First-principles data

Calculations on monoclinic RhTi2Se4 (C2/m) with r²SCAN yield a Rh 4d PDOS at E_F (states/eV/Rh atom) of 0.92, a Ti 3d PDOS at E_F (states/eV/Ti atom) of 0.97 and a Se 4p PDOS at E_F (states/eV/Se atom) of 0.17.